Computed values

With hybrid DFT (HSE06), we obtain for ZnCdHg$_4$S$_2$Se$_4$ (space group Cm, no. 8) a theoretical bandgap energy of 0.7 eV.

With HISS, we obtain for Sc$_2$Rh$_4$SnGe (space group P4/nmm, no. 129) a theoretical bandgap energy of 0.0 eV.

With HSE06+D3, we obtain for argon (Ar) (space group Fm$\bar{3}$m, no. 225) (4 GPa) a theoretical bandgap energy of 10.9 eV. Experimentally, Ar (fcc, Fm-3m) at ambient pressure has a band gap of 14.15 eV.

With hybrid DFT (HSE06), we obtain for Rb2AgCuTe2 (space group P-6m2) (on the lattice of K2AgCuTe2) a theoretical bandgap energy of 1.5 eV.

Calculations on Pd$_5$Ag (space group C2/m, no. 12) with r2SCAN+SOC yield a theoretical bandgap energy of 0.0 eV.

With DFT-LDA, we obtain for CuSiP$_2$ (space group I$\bar{4}$2d, no. 122) (under uniaxial strain of -3.6% in the [100] direction) a theoretical bandgap energy of 0.0 eV.

With hybrid DFT (HSE06), we obtain for alpha-zinc phosphide (15 GPa) a theoretical bandgap energy of 1.1 eV. In experiments on Zn3P2 (tetragonal, P42/nmc) at ambient pressure, the band gap is 1.5 eV (direct).

With PBE0, we obtain for C$_{18}$H$_{10}$F$_3$NO$_6$S$_4$ (space group P$\bar{1}$, no. 2) (1 GPa) a theoretical bandgap energy of 2.4 eV.

With hybrid DFT (HSE06), we obtain for La$_2$Y$_2$In$_2$O (space group I4/mmm, no. 139) a theoretical bandgap energy of 0.0 eV.

Calculations on Zr$_2$TiS$_6$ (space group P$\bar{3}$1m, no. 162) (P$\bar{3}$1m ordering, 33% unlike pairs) with hybrid DFT (HSE06) yield a theoretical bandgap energy of 1.2 eV.

With DFT (r2SCAN), we obtain for NiInSn (space group F$\bar{4}$3m, no. 216) a theoretical bandgap energy of 0.0 eV.

Calculations on Sn$_3$Ge$_4$Si$_3$ (space group Imm2, no. 44) (biaxially strained by +1.5% in the (001) plane, cell otherwise fixed) with hybrid DFT (HSE06) yield a theoretical bandgap energy of 0.6 eV.